Relaxed structures from a DFT study of these cases, among others:
- the reaction OH(surface) + HCl(g) → Cl(surface) + H2O(g) on hydroxylated monoclinic HfO2(001), with 7.6 bridging OH per nm², after replacing 0.9 OH per nm² by Cl
- the reaction OH(surface) + 1/2 Cl2(g) → Cl(surface) + 1/2 O2(g) + 1/2 H2(g) on hydroxylated monoclinic HfO2(001), with 7.6 bridging OH per nm², after replacing 0.9 OH per nm² by Cl
- the reaction OH(surface) + HCl(g) → Cl(surface) + H2O(g) on hydroxylated monoclinic HfO2(001), with 7.6 bridging OH per nm², after replacing 1.9 OH per nm² by Cl
- the reaction OH(surface) + 1/2 Cl2(g) → Cl(surface) + 1/2 O2(g) + 1/2 H2(g) on hydroxylated monoclinic HfO2(001), with 7.6 bridging OH per nm², after replacing 1.9 OH per nm² by Cl
- the reaction OH(surface) + HCl(g) → Cl(surface) + H2O(g) on hydroxylated monoclinic HfO2(001), with 7.6 bridging OH per nm², after replacing 3.8 OH per nm² by Cl
- the reaction OH(surface) + 1/2 Cl2(g) → Cl(surface) + 1/2 O2(g) + 1/2 H2(g) on hydroxylated monoclinic HfO2(001), with 7.6 bridging OH per nm², after replacing 3.8 OH per nm² by Cl
- the reaction OH(surface) + HCl(g) → Cl(surface) + H2O(g) on hydroxylated monoclinic HfO2(001), with 7.6 bridging OH per nm², after replacing 5.7 OH per nm² by Cl
- the reaction OH(surface) + 1/2 Cl2(g) → Cl(surface) + 1/2 O2(g) + 1/2 H2(g) on hydroxylated monoclinic HfO2(001), with 7.6 bridging OH per nm², after replacing 5.7 OH per nm² by Cl

They can include metastable forms and reference structures, such as a clean host or a free molecule. Learned potentials proposed many of the starting structures, and made any amorphous part.

The surface at one coverage (ClH15Hf32O71), relaxed in r2SCAN+rVV10 with the first 36 atoms held:
119
Lattice="10.179 0 0 0 10.3684 0 0 0 31" pbc="T T F"
H 3.292 1.962 2
H 8.381 1.962 2.001
H 3.289 7.146 2
H 8.379 7.145 2
O 3.831 1.323 2.473
O 8.92 1.323 2.473
O 3.829 6.508 2.472
O 8.919 6.507 2.472
H 0.565 0.193 2.641
H 5.654 0.192 2.641
H 0.564 5.377 2.64
H 5.653 5.374 2.643
O 4.339 3.886 2.775
O 9.429 3.885 2.775
O 4.34 9.069 2.774
O 9.429 9.069 2.774
O 1.188 0.791 3.1
O 6.277 0.791 3.099
O 1.187 5.975 3.099
O 6.276 5.973 3.1
Hf 2.993 4.966 3.691
Hf 8.083 4.966 3.691
Hf 2.994 10.15 3.691
Hf 8.083 10.15 3.691
Hf 5.069 2.405 3.925
Hf 10.159 2.406 3.925
Hf 5.069 7.59 3.924
Hf 10.158 7.59 3.924
O 1.733 3.438 4.218
O 6.823 3.437 4.218
O 1.733 8.621 4.218
O 6.823 8.621 4.218
O 3.591 1.225 5.029
O 8.681 1.225 5.029
O 3.591 6.409 5.028
O 8.681 6.409 5.028
O 4.03 3.887 5.322
O 9.125 3.888 5.31
O 4.034 9.071 5.309
O 9.123 9.07 5.31
O 0.813 1.647 5.837
O 5.904 1.647 5.835
O 0.814 6.83 5.837
O 5.9 6.83 5.841
Hf 2.459 2.772 6.209
Hf 7.551 2.774 6.201
Hf 2.464 7.954 6.202
Hf 7.553 7.953 6.203
Hf 4.7 0.218 6.65
Hf 9.789 0.214 6.651
Hf 4.697 5.402 6.661
Hf 9.794 5.399 6.655
O 6.391 4.267 6.941
O 1.303 9.448 6.938
O 6.392 9.447 6.939
O 1.308 4.266 6.951
O 3.134 1.331 7.595
O 8.221 1.33 7.594
O 3.132 6.515 7.598
O 8.227 6.511 7.599
O 3.621 3.847 7.914
O 8.714 3.84 7.868
O 3.624 9.027 7.87
O 8.713 9.022 7.874
O 0.359 0.895 8.531
O 5.447 0.896 8.532
O 0.364 6.076 8.54
O 5.451 6.084 8.545
Hf 2.056 4.945 8.844
Hf 7.147 4.946 8.822
Hf 2.057 10.137 8.815
Hf 7.146 10.132 8.816
Hf 4.296 2.392 9.282
Hf 9.372 2.398 9.255
Hf 4.292 7.596 9.261
Hf 9.379 7.579 9.27
O 0.881 3.479 9.612
O 5.968 3.482 9.598
O 0.869 8.682 9.61
O 5.959 8.691 9.617
O 2.715 1.284 10.163
O 7.806 1.273 10.164
O 2.736 6.461 10.165
O 7.804 6.459 10.175
O 8.278 3.941 10.427
O 3.175 9.139 10.432
O 8.266 9.123 10.438
O 3.169 3.935 10.541
O 10.082 1.756 11.248
O 5.006 1.749 11.265
O 10.099 6.932 11.26
O 4.992 6.988 11.278
Hf 1.649 2.717 11.543
Hf 6.779 2.753 11.531
Hf 1.677 7.953 11.537
Hf 6.782 7.952 11.548
Hf 3.748 0.209 11.793
Hf 8.837 0.207 11.79
Hf 3.79 5.442 11.795
Hf 8.842 5.394 11.789
O 5.668 4.468 12.185
O 0.511 4.396 12.316
O 0.477 9.578 12.323
O 5.581 9.584 12.336
O 2.305 1.21 12.666
O 7.505 1.299 12.716
H 1.125 5.038 12.735
H 6.243 5.023 12.748
O 2.392 6.481 12.697
O 7.52 6.499 12.723
H 1.11 10.216 12.729
H 6.192 10.187 12.806
O 8.022 3.846 12.986
O 2.93 9.021 12.986
O 8.01 9.043 13.001
H 8.515 3.213 13.512
H 3.446 8.38 13.479
H 8.532 8.397 13.482
Cl 3.132 3.773 13.592

The surface at one coverage (ClH15Hf32O71), relaxed in r2SCAN+rVV10 with the first 36 atoms held:
119
Lattice="10.179 0 0 0 10.3684 0 0 0 31" pbc="T T F"
H 3.292 1.962 2
H 8.381 1.962 2.001
H 3.289 7.146 2
H 8.379 7.145 2
O 3.831 1.323 2.473
O 8.92 1.323 2.473
O 3.829 6.508 2.472
O 8.919 6.507 2.472
H 0.565 0.193 2.641
H 5.654 0.192 2.641
H 0.564 5.377 2.64
H 5.653 5.374 2.643
O 4.339 3.886 2.775
O 9.429 3.885 2.775
O 4.34 9.069 2.774
O 9.429 9.069 2.774
O 1.188 0.791 3.1
O 6.277 0.791 3.099
O 1.187 5.975 3.099
O 6.276 5.973 3.1
Hf 2.993 4.966 3.691
Hf 8.083 4.966 3.691
Hf 2.994 10.15 3.691
Hf 8.083 10.15 3.691
Hf 5.069 2.405 3.925
Hf 10.159 2.406 3.925
Hf 5.069 7.59 3.924
Hf 10.158 7.59 3.924
O 1.733 3.438 4.218
O 6.823 3.437 4.218
O 1.733 8.621 4.218
O 6.823 8.621 4.218
O 3.591 1.225 5.029
O 8.681 1.225 5.029
O 3.591 6.409 5.028
O 8.681 6.409 5.028
O 4.032 3.887 5.311
O 9.121 3.88 5.322
O 4.029 9.063 5.316
O 9.127 9.072 5.312
O 0.82 1.641 5.823
O 5.905 1.648 5.834
O 0.822 6.818 5.823
O 5.903 6.835 5.834
Hf 2.454 2.781 6.196
Hf 7.548 2.77 6.212
Hf 2.455 7.96 6.212
Hf 7.553 7.957 6.195
Hf 4.71 0.206 6.646
Hf 9.796 0.226 6.659
Hf 4.702 5.404 6.65
Hf 9.794 5.398 6.651
O 6.407 4.284 6.927
O 6.399 9.448 6.932
O 1.284 4.241 6.969
O 1.304 9.451 6.953
O 3.127 1.332 7.598
O 8.225 1.339 7.614
O 3.138 6.519 7.605
O 8.233 6.521 7.589
O 3.604 3.85 7.868
O 8.707 3.856 7.929
O 3.631 9.031 7.904
O 8.719 9.046 7.879
O 0.387 0.941 8.518
O 5.449 0.884 8.503
O 0.403 6.125 8.48
O 5.456 6.079 8.527
Hf 2.076 4.986 8.836
Hf 7.143 4.955 8.825
Hf 7.135 10.118 8.836
Hf 2.082 10.156 8.848
Hf 4.215 2.35 9.223
Hf 9.404 7.591 9.22
Hf 9.356 2.369 9.305
Hf 4.301 7.58 9.297
O 5.931 3.474 9.531
O 6.012 8.629 9.607
O 0.912 8.697 9.605
O 0.79 3.612 9.695
O 7.864 6.448 10.137
O 7.803 1.206 10.205
O 2.701 1.267 10.213
O 2.779 6.455 10.21
O 3.168 3.935 10.437
O 3.229 9.145 10.507
O 8.323 9.065 10.467
O 8.203 3.899 10.578
O 5.009 1.648 11.085
O 0.044 6.865 11.125
O 10.099 1.697 11.194
O 5.092 6.849 11.256
Hf 6.583 2.803 11.421
Hf 6.838 7.866 11.539
Hf 1.675 8.047 11.523
Hf 1.503 2.939 11.595
Hf 9.017 5.431 11.728
Hf 8.939 0.123 11.792
Hf 3.928 5.257 11.796
Hf 3.774 0.263 11.897
O 5.596 9.481 12.139
O 5.62 4.266 12.244
O 0.422 9.495 12.221
O 0.301 4.28 12.441
H 1.418 0.512 12.721
O 2.088 1.239 12.749
O 7.769 6.511 12.746
O 7.726 1.63 12.807
O 2.386 6.382 12.781
O 2.966 3.765 12.982
O 2.956 8.985 12.97
H 5.938 9.785 12.993
H 1.742 5.721 13.091
O 7.896 9.166 13.083
H 3.462 3.15 13.543
H 7.24 1.409 13.616
H 8.402 8.538 13.61
H 2.804 8.957 13.916
Cl 4.795 1.184 14.106

The surface at one coverage (Cl2H14Hf32O70), relaxed in r2SCAN+rVV10 with the first 36 atoms held:
118
Lattice="10.179 0 0 0 10.3684 0 0 0 31" pbc="T T F"
H 3.292 1.962 2
H 8.381 1.962 2.001
H 3.289 7.146 2
H 8.379 7.145 2
O 3.831 1.323 2.473
O 8.92 1.323 2.473
O 3.829 6.508 2.472
O 8.919 6.507 2.472
H 0.565 0.193 2.641
H 5.654 0.192 2.641
H 0.564 5.377 2.64
H 5.653 5.374 2.643
O 4.339 3.886 2.775
O 9.429 3.885 2.775
O 4.34 9.069 2.774
O 9.429 9.069 2.774
O 1.188 0.791 3.1
O 6.277 0.791 3.099
O 1.187 5.975 3.099
O 6.276 5.973 3.1
Hf 2.993 4.966 3.691
Hf 8.083 4.966 3.691
Hf 2.994 10.15 3.691
Hf 8.083 10.15 3.691
Hf 5.069 2.405 3.925
Hf 10.159 2.406 3.925
Hf 5.069 7.59 3.924
Hf 10.158 7.59 3.924
O 1.733 3.438 4.218
O 6.823 3.437 4.218
O 1.733 8.621 4.218
O 6.823 8.621 4.218
O 3.591 1.225 5.029
O 8.681 1.225 5.029
O 3.591 6.409 5.028
O 8.681 6.409 5.028
O 4.036 3.886 5.317
O 9.125 3.886 5.317
O 4.033 9.068 5.307
O 9.123 9.068 5.308
O 0.81 1.659 5.839
O 5.899 1.659 5.839
O 0.806 6.846 5.841
O 5.895 6.847 5.841
Hf 2.453 2.788 6.204
Hf 7.543 2.788 6.204
Hf 2.465 7.956 6.2
Hf 7.555 7.957 6.2
Hf 4.702 0.212 6.643
Hf 9.792 0.212 6.642
Hf 4.714 5.399 6.654
Hf 9.803 5.399 6.654
O 1.337 4.313 6.906
O 6.427 4.313 6.906
O 1.313 9.461 6.915
O 6.403 9.461 6.914
O 3.128 1.339 7.601
O 8.218 1.339 7.601
O 3.137 6.517 7.612
O 8.226 6.517 7.612
O 3.627 3.855 7.906
O 8.717 3.855 7.906
O 3.62 9.022 7.879
O 8.709 9.022 7.879
O 0.352 0.875 8.508
O 5.441 0.875 8.508
O 0.375 6.074 8.533
O 5.464 6.074 8.534
Hf 2.083 4.985 8.843
Hf 7.172 4.985 8.843
Hf 2.06 10.133 8.808
Hf 7.15 10.133 8.808
Hf 4.254 2.356 9.241
Hf 9.344 2.356 9.241
Hf 4.267 7.552 9.278
Hf 9.356 7.552 9.278
O 0.925 3.424 9.464
O 6.015 3.423 9.463
O 0.874 8.682 9.581
O 5.964 8.682 9.581
O 2.71 1.22 10.189
O 7.8 1.22 10.189
O 2.77 6.409 10.215
O 7.86 6.409 10.215
O 3.187 9.094 10.467
O 8.277 9.094 10.467
O 3.235 3.9 10.558
O 8.325 3.9 10.557
O 5.045 1.692 11.142
O 10.135 1.691 11.142
O 5.072 6.907 11.2
O 10.162 6.905 11.2
Hf 1.55 2.843 11.385
Hf 6.64 2.843 11.384
Hf 1.585 8.13 11.525
Hf 6.675 8.131 11.525
Hf 3.834 0.166 11.794
Hf 8.924 0.165 11.794
Hf 3.974 5.359 11.828
Hf 9.062 5.359 11.828
O 0.627 4.388 12.059
O 5.718 4.39 12.057
O 0.322 9.495 12.219
O 5.411 9.496 12.218
O 2.573 6.707 12.727
O 7.663 6.709 12.727
O 2.677 1.718 12.797
O 7.768 1.718 12.796
O 2.685 9.354 13.064
O 7.774 9.354 13.064
H 3.031 2.294 13.5
H 8.121 2.294 13.5
H 1.986 9.847 13.507
H 7.074 9.847 13.506
H 2.574 6.76 13.687
H 7.662 6.762 13.687
Cl 3.505 4.338 14.065
Cl 8.587 4.338 14.065

The surface at one coverage (Cl4H12Hf32O68), relaxed in r2SCAN+rVV10 with the first 36 atoms held:
116
Lattice="10.179 0 0 0 10.3684 0 0 0 31" pbc="T T F"
H 3.292 1.962 2
H 8.381 1.962 2.001
H 3.289 7.146 2
H 8.379 7.145 2
O 3.831 1.323 2.473
O 8.92 1.323 2.473
O 3.829 6.508 2.472
O 8.919 6.507 2.472
H 0.565 0.193 2.641
H 5.654 0.192 2.641
H 0.564 5.377 2.64
H 5.653 5.374 2.643
O 4.339 3.886 2.775
O 9.429 3.885 2.775
O 4.34 9.069 2.774
O 9.429 9.069 2.774
O 1.188 0.791 3.1
O 6.277 0.791 3.099
O 1.187 5.975 3.099
O 6.276 5.973 3.1
Hf 2.993 4.966 3.691
Hf 8.083 4.966 3.691
Hf 2.994 10.15 3.691
Hf 8.083 10.15 3.691
Hf 5.069 2.405 3.925
Hf 10.159 2.406 3.925
Hf 5.069 7.59 3.924
Hf 10.158 7.59 3.924
O 1.733 3.438 4.218
O 6.823 3.437 4.218
O 1.733 8.621 4.218
O 6.823 8.621 4.218
O 3.591 1.225 5.029
O 8.681 1.225 5.029
O 3.591 6.409 5.028
O 8.681 6.409 5.028
O 4.036 3.885 5.31
O 9.126 3.884 5.31
O 4.039 9.07 5.309
O 9.129 9.07 5.309
O 0.798 1.678 5.853
O 5.887 1.68 5.854
O 0.8 6.858 5.853
O 5.889 6.86 5.855
Hf 2.462 2.779 6.202
Hf 7.552 2.778 6.202
Hf 2.458 7.971 6.202
Hf 7.548 7.972 6.202
Hf 4.713 0.209 6.648
Hf 9.803 0.209 6.647
Hf 4.709 5.392 6.645
Hf 9.799 5.392 6.645
O 1.337 4.305 6.9
O 6.428 4.308 6.897
O 1.351 9.515 6.884
O 6.441 9.518 6.882
O 3.137 1.338 7.607
O 8.226 1.337 7.607
O 3.133 6.522 7.603
O 8.223 6.522 7.602
O 3.628 3.843 7.894
O 8.719 3.842 7.893
O 3.632 9.036 7.884
O 8.722 9.036 7.884
O 0.35 0.848 8.549
O 0.346 6.023 8.532
O 5.433 6.019 8.533
O 5.437 0.845 8.551
Hf 2.067 4.95 8.827
Hf 7.158 4.95 8.824
Hf 2.085 10.165 8.829
Hf 7.175 10.165 8.829
Hf 4.264 7.544 9.225
Hf 9.354 7.544 9.225
Hf 4.267 2.364 9.259
Hf 9.357 2.363 9.26
O 0.959 8.574 9.421
O 6.054 8.566 9.413
O 0.944 3.4 9.498
O 6.037 3.397 9.492
O 2.762 1.226 10.202
O 7.853 1.226 10.201
O 2.742 6.4 10.194
O 7.834 6.398 10.192
O 3.219 3.914 10.528
O 8.311 3.914 10.525
O 3.25 9.093 10.526
O 8.343 9.093 10.524
O 5.044 6.919 11.129
O 10.135 6.915 11.129
O 5.035 1.763 11.2
O 10.125 1.757 11.205
Hf 1.577 8.031 11.364
Hf 6.67 8.029 11.359
Hf 1.588 2.886 11.469
Hf 6.678 2.888 11.464
Hf 3.981 0.166 11.816
Hf 9.063 0.163 11.822
Hf 3.923 5.375 11.8
Hf 9.014 5.372 11.8
O 0.56 4.443 12.029
O 5.648 4.448 12.018
O 0.649 9.595 12.002
O 5.75 9.604 11.975
O 2.526 1.477 12.706
O 7.597 1.472 12.701
O 2.714 6.929 12.73
O 7.796 6.916 12.726
H 2.909 7.291 13.605
H 7.972 7.266 13.609
H 7.537 1.446 13.662
H 2.507 1.478 13.669
Cl 8.166 4.131 13.743
Cl 3.088 4.142 13.751
Cl 3.592 9.549 14.047
Cl 8.608 9.533 14.036

The surface at one coverage (Cl6H10Hf32O66), relaxed in r2SCAN+rVV10 with the first 36 atoms held:
114
Lattice="10.179 0 0 0 10.3684 0 0 0 31" pbc="T T F"
H 3.292 1.962 2
H 8.381 1.962 2.001
H 3.289 7.146 2
H 8.379 7.145 2
O 3.831 1.323 2.473
O 8.92 1.323 2.473
O 3.829 6.508 2.472
O 8.919 6.507 2.472
H 0.565 0.193 2.641
H 5.654 0.192 2.641
H 0.564 5.377 2.64
H 5.653 5.374 2.643
O 4.339 3.886 2.775
O 9.429 3.885 2.775
O 4.34 9.069 2.774
O 9.429 9.069 2.774
O 1.188 0.791 3.1
O 6.277 0.791 3.099
O 1.187 5.975 3.099
O 6.276 5.973 3.1
Hf 2.993 4.966 3.691
Hf 8.083 4.966 3.691
Hf 2.994 10.15 3.691
Hf 8.083 10.15 3.691
Hf 5.069 2.405 3.925
Hf 10.159 2.406 3.925
Hf 5.069 7.59 3.924
Hf 10.158 7.59 3.924
O 1.733 3.438 4.218
O 6.823 3.437 4.218
O 1.733 8.621 4.218
O 6.823 8.621 4.218
O 3.591 1.225 5.029
O 8.681 1.225 5.029
O 3.591 6.409 5.028
O 8.681 6.409 5.028
O 4.041 3.885 5.308
O 9.131 3.884 5.307
O 4.038 9.07 5.305
O 9.127 9.07 5.305
O 0.797 1.68 5.86
O 5.885 1.681 5.861
O 0.794 6.87 5.857
O 5.883 6.871 5.859
Hf 2.458 2.789 6.203
Hf 7.547 2.789 6.204
Hf 2.464 7.963 6.198
Hf 7.553 7.964 6.199
Hf 4.708 0.206 6.645
Hf 9.797 0.207 6.645
Hf 4.72 5.387 6.645
Hf 9.809 5.388 6.644
O 1.365 4.345 6.872
O 6.455 4.345 6.872
O 1.34 9.497 6.892
O 6.43 9.498 6.893
O 3.127 1.339 7.616
O 8.215 1.339 7.617
O 3.142 6.517 7.601
O 8.23 6.517 7.603
O 3.636 3.849 7.88
O 8.726 3.849 7.878
O 3.627 9.025 7.873
O 8.716 9.026 7.875
O 0.333 0.822 8.537
O 5.42 0.818 8.542
O 0.348 6.011 8.552
O 5.437 6.008 8.557
Hf 2.097 4.986 8.829
Hf 7.188 4.986 8.833
Hf 2.063 10.127 8.825
Hf 7.153 10.128 8.827
Hf 4.253 2.36 9.224
Hf 9.342 2.361 9.224
Hf 4.277 7.549 9.234
Hf 9.365 7.549 9.234
O 0.972 3.359 9.37
O 6.063 3.354 9.366
O 0.962 8.561 9.475
O 6.056 8.557 9.474
O 2.742 1.2 10.232
O 7.83 1.202 10.235
O 2.753 6.441 10.186
O 7.839 6.441 10.193
O 3.242 3.924 10.532
O 8.333 3.926 10.525
O 3.244 9.091 10.482
O 8.335 9.091 10.487
O 5.044 1.714 11.109
O 10.141 1.701 11.1
O 5.006 6.977 11.196
O 10.101 6.968 11.185
Hf 1.576 2.832 11.297
Hf 6.668 2.835 11.294
Hf 1.646 8.005 11.45
Hf 6.731 8.007 11.452
Hf 3.992 0.125 11.773
Hf 9.084 0.124 11.777
O 0.608 4.342 11.911
O 5.718 4.364 11.898
Hf 4.019 5.398 11.87
Hf 9.11 5.408 11.875
O 0.602 9.609 11.967
O 5.696 9.62 11.958
O 2.291 6.438 12.645
O 7.391 6.453 12.665
Cl 2.851 1.98 13.279
Cl 7.97 2.023 13.276
H 2.23 6.39 13.608
H 7.393 6.454 13.631
Cl 3.055 9.087 13.57
Cl 8.132 9.116 13.584
Cl 4.24 5.221 14.276
Cl 9.436 5.362 14.282

The surface at one coverage (Cl8H8Hf32O64), relaxed in r2SCAN+rVV10 with the first 36 atoms held:
112
Lattice="10.179 0 0 0 10.3684 0 0 0 31" pbc="T T F"
H 3.292 1.962 2
H 8.381 1.962 2.001
H 3.289 7.146 2
H 8.379 7.145 2
O 3.831 1.323 2.473
O 8.92 1.323 2.473
O 3.829 6.508 2.472
O 8.919 6.507 2.472
H 0.565 0.193 2.641
H 5.654 0.192 2.641
H 0.564 5.377 2.64
H 5.653 5.374 2.643
O 4.339 3.886 2.775
O 9.429 3.885 2.775
O 4.34 9.069 2.774
O 9.429 9.069 2.774
O 1.188 0.791 3.1
O 6.277 0.791 3.099
O 1.187 5.975 3.099
O 6.276 5.973 3.1
Hf 2.993 4.966 3.691
Hf 8.083 4.966 3.691
Hf 2.994 10.15 3.691
Hf 8.083 10.15 3.691
Hf 5.069 2.405 3.925
Hf 10.159 2.406 3.925
Hf 5.069 7.59 3.924
Hf 10.158 7.59 3.924
O 1.733 3.438 4.218
O 6.823 3.437 4.218
O 1.733 8.621 4.218
O 6.823 8.621 4.218
O 3.591 1.225 5.029
O 8.681 1.225 5.029
O 3.591 6.409 5.028
O 8.681 6.409 5.028
O 4.042 3.889 5.298
O 9.131 3.889 5.297
O 4.045 9.065 5.292
O 9.135 9.065 5.292
O 0.786 1.71 5.905
O 5.876 1.709 5.904
O 0.775 6.905 5.874
O 5.865 6.904 5.873
Hf 2.454 2.817 6.223
Hf 7.543 2.817 6.223
Hf 2.472 7.947 6.199
Hf 7.561 7.947 6.198
Hf 4.727 0.179 6.62
Hf 9.818 0.179 6.62
Hf 4.708 5.39 6.641
Hf 9.797 5.39 6.641
O 1.391 4.41 6.85
O 6.48 4.409 6.851
O 1.391 9.527 6.87
O 6.479 9.525 6.871
O 3.169 1.332 7.6
O 8.259 1.332 7.598
O 3.144 6.525 7.628
O 8.234 6.525 7.628
O 3.67 3.863 7.849
O 8.759 3.863 7.848
O 3.662 9.016 7.833
O 8.751 9.015 7.831
O 0.288 0.655 8.598
O 5.379 0.657 8.595
O 0.35 6.017 8.552
O 5.442 6.02 8.551
Hf 2.112 10.157 8.803
Hf 7.202 10.157 8.8
Hf 2.055 4.968 8.881
Hf 7.144 4.967 8.882
Hf 4.344 2.363 9.125
Hf 9.435 2.364 9.123
O 1.183 3.078 9.099
O 6.271 3.078 9.1
Hf 4.355 7.608 9.191
Hf 9.444 7.607 9.189
O 1.132 8.478 9.429
O 6.217 8.486 9.438
O 2.803 1.238 10.235
O 7.892 1.238 10.233
O 2.948 6.442 10.231
O 8.036 6.443 10.231
O 3.417 3.864 10.43
O 8.505 3.865 10.428
O 3.361 9.143 10.424
O 8.448 9.143 10.421
O 1.01 4.721 10.84
O 6.099 4.72 10.841
O 0.017 1.825 11.074
O 5.108 1.817 11.075
Hf 1.673 2.857 11.203
Hf 6.762 2.855 11.203
O 0.028 7.119 11.256
O 5.12 7.118 11.259
Hf 1.78 8.045 11.411
Hf 6.871 8.046 11.416
Hf 4.341 5.322 11.549
Hf 9.429 5.323 11.547
Hf 4.116 0.175 11.698
Hf 9.207 0.178 11.69
O 0.785 9.707 11.806
O 5.87 9.7 11.833
Cl 2.757 1.816 13.211
Cl 7.846 1.81 13.209
Cl 2.561 6.088 13.168
Cl 7.65 6.09 13.169
Cl 0.119 3.901 13.393
Cl 5.211 3.901 13.394
Cl 3.235 9.047 13.464
Cl 8.365 9.04 13.46
